First-principles data

Task: estimate the r²SCAN+rVV10 result for iridium (111) surface, bare before adsorption, with 15.7 × 10¹⁴ S atoms/cm² adsorbed (0.76 nm² surface cell) (remark: a rebuilt layer, which a real surface needn't reach; this method missed its lab check on level shifts).
Answer: work function 5.53 eV and change in work function from the unmodified surface -0.12 eV

Task: estimate the LAK on r²SCAN geometries result for a Zn atom (bonded to 6 O; 3.18 Å from the defect) at interstitial H (charge -1; as H on metal; nearest metals Ga at 1.7 Å, Zn at 1.7 Å, Zn at 2.8 Å, Ga at 3.1 Å and Zn at 3.2 Å) in amorphous InGaZnO4 (remark: such values missed their lab check; a learned potential made the glass; usually not the lowest form at this charge).
Answer: quadrupole coupling C_Q of ⁶⁷Zn 16.3 MHz

Task: estimate the r²SCAN+rVV10 result for HfI4 adsorbed on a full inhibitor layer of pyridine (bound by pyridine → C5H4N* + ½ H2; 4.7 per nm²), less one molecule per cell, on bare W(110) (1.48 nm² cell) (remark: not checked against measurements; it binds more strongly between the inhibitors).
Answer: molecular adsorption energy (negative if bound) -1.22 eV

Task: estimate the r²SCAN+rVV10 result for the etch step (*Si)2(*SiH)SiH + H(g) → (*Si)(*SiH)SiH2 + *Si (H• breaking the Si-Si back bond; doped with P; P in place of a subsurface Si, two bonds from the site) on (100) silicon with a 2×1 dimer reconstruction and every dimer atom singly H-terminated (1.18 nm² surface cell) (remark: a state is metallic, and so sensitive to the k-mesh; for very heavy doping, and the dopant's effect is uncertain by about 0.1 eV).
Answer: zero-point correction to the reaction energy (from the separated reactants to the product) 0.19 eV

Q: What does ωB97M-V/SMD//B3LYP-D4 give for the second transition state in the aqueous cleavage of the Si-O bond of Si(OSiH3)2(OH)-OSiH3 (a cluster model of SiO2) by water (helped by acetic acid) (3 further explicit waters, etchant at 1 mol/L, associative path; at this point: Si-O breaks and 2 H transfers)?
A: The Si-O Wiberg bond order (bond to the leaving group) is 0.39, the intrinsic atomic orbital charge on the central Si is 1.88 e and the intrinsic atomic orbital charge on the leaving O is -0.86 e.

Q: What does PBEsol + Boltzmann transport with a constant mean free path give for In2IrBa in Cmcm, orthorhombic (r2SCAN-relaxed structure, a < c < b) (remark: the same calculation in r2SCAN missed its lab check; a component's sign depends on the scattering that is assumed; so anisotropic that a polycrystal's value can lie far from the mean)?
A: The ordinary weak-field Hall coefficient at 295 K (negative if electron-like) (field along a) is -1.03 ×10⁻¹⁰ m³/C, the ordinary weak-field Hall coefficient at 295 K (negative if electron-like) (field along b) is 1.79 ×10⁻¹⁰ m³/C, the ordinary weak-field Hall coefficient at 295 K (negative if electron-like) (field along c) is 2.98 ×10⁻¹⁰ m³/C and the ordinary weak-field Hall coefficient at 295 K (negative if electron-like) (averaged over directions) is 1.25 ×10⁻¹⁰ m³/C.

Task: estimate the ωB97X-D3(BJ) result for gaseous InMe3(py)⁺ (doublet, cation of: trimethyl(pyridine)indium).
Answer: Hirshfeld charge on the In atom 0.63 e, least positive Hirshfeld charge on one methyl ligand -0.09 e, most positive Hirshfeld charge on one methyl ligand 0.18 e, Hirshfeld charge on the pyridine ligand 0.37 e, Hirshfeld spin population on the In atom 0.12 and lowest Hirshfeld spin population on one methyl ligand 0.04

Q: What does HISS give for substitutional hafnium (Hf_Ga) with additional hydrogen near the a-Al2O3/a-InGaZnO4 heterointerface (3.8 Å deep in a-InGaZnO4, measured from interface 1) (remark: one site in one model; one charge is only metastable; the glass itself may hold the carrier; includes a wider rearrangement of the stack; the same calculation in HSE06 missed its lab check)?
A: The transition level above valence band of amorphous InGaZnO4 (+2/0) is 3.91 eV.

Task: estimate the DFT (LDA) result for antipolar o-HfO2 (Pbca) with 6.25% Al cation substitution compensated by 1.56% vacancies on the O sublattice (relaxed lattice parameters and positions (zero stress), one Hf30Al2O63 SQS, no configurational averaging) (remark: not checked against measurements).
Answer: theoretical band gap (counting any defect levels) 3.7 eV

Task: estimate the DFT-HSE06 result for monoclinic (P21/c) Hf0.5Zr0.5O2 with Ti on 6.25% of the cation sites (stress-free, one quasi-random Hf15Zr15Ti2O64 cell) (remark: not checked against measurements).
Answer: theoretical band gap (counting any defect levels) 4.7 eV

Task: estimate the DFT-r2SCAN result for the twin boundary on the (312) plane of β-Sn (remark: not checked against measurements).
Answer: work of cleaving the perfect crystal on the boundary's planes 1.02 J/m²

Task: estimate the r²SCAN ΔSCF on r²SCAN+rVV10 geometries result for a C atom (in C2H5N; bonded to 3 H and N) of reacted Ta(NMe2)5 (split into C8H24N4Ta (on Al and Ru), C2H5N (on Al and Ru) and H (on Ru)) on bare RuAl(110) (coverage 1.00 per nm²) (remark: its lab check passed, but had no case like this; other products may be lower).
Answer: core-level C 1s binding energy (from the Fermi level, calibrated to one measured line) 285.77 eV

Q: What does RPBE on r²SCAN geometries give for Ru diffusion via vacancies in TiN in Fm-3m, cubic (substitutional on the N site, paired with V_N) (remark: not checked against measurements; activation energies built on it missed their lab check)?
A: The migration barrier (in all three dimensions) is 2.40 eV and the top of the highest hop in which the guest moves (above the lowest guest-vacancy pair) is 0.41 eV.

Task: estimate the DFT-HSE06 result for a Zn atom (bonded to 4 O at 1.93 to 2.16 Å; 2.2 Å from the defect's centre; 6.8 Å into the amorphous InGaZnO4 from the interface) at an O vacancy (charge 0; 6.5 Å into the amorphous InGaZnO4 from the interface) in a stack of a-HfO2/a-InGaZnO4 stack (remark: one small model of the interface).
Answer: intrinsic-atomic-orbital (IAO) charge of Zn (ground state) 1.51 e

Task: estimate the transition-state theory on r²SCAN+rVV10 result for the reaction [C11H19O2]* + Ru(tmm)(CO)3 → [C11H19O2]Ru(tmm)(CO)2* + CO (Ru(tmm)(CO)3 = tricarbonyl(trimethylenemethane)ruthenium) at a full inhibitor layer of 2,2,6,6-tetramethyl-3,5-heptanedione (enol) (bound by Hthd + NH2* → C11H19O2* + NH3; 1.7 per nm²) on a-Si3N4 surface bearing 4.3 NH2 groups and 4.3 NH groups per nm² (1.16 nm² supercell, gas pressure 10 Pa) (remark: not checked against measurements; an unconfirmed saddle; its edge-sharing tetrahedra may be unusually reactive; one patch of a glass that a learned potential made; the slab has a lower form; with estimated vibrations).
Answer: log10 of the net rate per site in s⁻¹, ignoring competing reactions (150 °C) -25.4, log10 of the net rate per site in s⁻¹, ignoring competing reactions (250 °C) -20.6 and log10 of the net rate per site in s⁻¹, ignoring competing reactions (350 °C) -17.3

Task: estimate the r²SCAN+rVV10 result for a free-standing (100) film of 6 cation layers cut from antipolar orthorhombic (Pbca) HfO2 (indexed on a 10.0 × 5.2 × 5.0 Å cell, with 1 × (3 O replaced by 2 N) on each face per 26 Å² cell) (remark: not checked against measurements).
Answer: mean bond length of N bound to 4 cations (at the surface) 2.15 Å, mean Bader charge of N bound to 4 cations (at the surface) -1.72 e, mean bond length of O bound to 2 cations (at the surface) 2.02 Å and mean Bader charge of O bound to 2 cations (at the surface) -1.30 e